formula; case; method; remark; initial-state O 1s core-level binding energy shift relative to the O average in the defect-free film [eV]; initial-state O 1s core-level shift (CLS) from the same atom's binding energy in the pristine structure [eV]
a-InGaZnO4 obtained at a quenching rate of 3 K ps⁻¹; "O atom (bonded to 1 Ga and 3 Zn; 2.69 Å from the defect) at an O vacancy holding two H (charge 0; as two H on metals; the missing O was bonded to 2 In and 1 Zn; nearest metals In at 2.0 Å, In at 2.1 Å, Zn at 2.2 Å, Ga at 2.9 Å and Zn at 3.3 Å)"; r2SCAN; "not checked against measurements; a learned potential made the glass; with the core hole its sign may differ"; 0.50; -0.21